Simulation summary

Crystal, Symmetry, Case, Functional, Calculated bandgap energy [eV]
Ga4Br7, R-3m, -0.75% biaxial strain in the (0001) plane, PBEsol, 1.84